DFT results

| crystal | space group | system | theory | remark | surface energy [J/m2] |
|---|---|---|---|---|---|
| tetragonal Ir<sub>4</sub>Co (110) surface | I4/m, #87 | 12.6 Å thick layer | DFT-r2SCAN | doubtful: it includes the strain energy of another functional's geometry | 3.21 |
| tetragonal Au<sub>4</sub>Ag<sub>4</sub>Sn (110) surface | I4/mmm, #139 | 18.9 Å thick layer | HSE12s | doubtful: it includes the strain energy of another functional's geometry | 0.95 |
| rhombohedral Ir<sub>2</sub>Cu<sub>3</sub> (10-11) surface | R-3m, #166 | 9.2 Å thick layer | SOGGA | doubtful: it includes the strain energy of another functional's geometry | 2.63 |
| orthorhombic TiCo (001) surface | Cmcm, #63 | 4.0 Å thick layer | DFT-r2SCAN | - | 2.27 |
| rhombohedral Ba<sub>2</sub>AuO<sub>2</sub>Br (11-20) surface | R-3m, #166 | 4.3 Å thick layer | SevenNet-l3i5 (machine-learned potential) | - | 0.35 |
| MnSb2 | Pa-3 | (111) surface, 3.7 Å film | DFT-PBEsol | - | 0.58 |
| orthorhombic VPd (100) surface | Pnma, #62 | 4.6 Å thick layer | SevenNet-l3i5 (machine-learned potential) | - | 1.23 |
| rhombohedral Ta<sub>3</sub>Mo<sub>4</sub> (0001) surface | R-3m, #166 | 13.0 Å thick layer | DFT-PBEsol | - | 3.75 |
| tetragonal Y<sub>4</sub>ScS<sub>4</sub> (100) surface | I4/m, #87 | 8.4 Å thick layer | r²SCAN+SOC | - | 0.93 |
| VIr2Zn | P4/mmm | (110) surface, 3.9 Å film | HSEsol | doubtful: it includes the strain energy of another functional's geometry | 2.82 |
| Ta2Mo | P4/nmm | (100) surface, 8.0 Å film | EAM (force field) | - | 2.40 |
| NbIr2 | I41/amd | (001) surface, 18.0 Å film | DFT-PBEsol | - | 3.16 |
| tetragonal Cs<sub>2</sub>PbCl<sub>2</sub>At<sub>2</sub> (100) surface | I4/mmm, #139 | 5.7 Å thick layer | DFT-PBEsol | - | 0.11 |
| tetragonal Ta<sub>3</sub>Mo<sub>5</sub> (100) surface | I4/mmm, #139 | 4.5 Å thick layer | SevenNet-0 (machine-learned potential) | - | 2.35 |
| tetragonal Ni<sub>2</sub>CuAl (100) surface | I4/mmm, #139 | 5.6 Å thick layer | DFT-PBEsol | - | 2.27 |
| YScGa | P4/nmm | (100) surface, 8.5 Å film | DFT-PBEsol | - | 1.25 |